According to r2SCAN meta-GGA, Zn2TeSe (P-4m2) has a dimensionless Fröhlich hole–LO-phonon coupling strength of 0.58 and an electron Fröhlich coupling constant of 0.31.

At the r2SCAN meta-GGA level, Zn3BeSe4 (P-43m) shows a fixed-lattice el-ph contribution to dE_g/dT at 300 K of -0.38 meV/K, an explicit (electron-phonon) part of the zero-point shift of E_g of -77 meV and an explicit electron-phonon contribution to the E_g shift at 300 K (zero-point plus thermal) of -157 meV.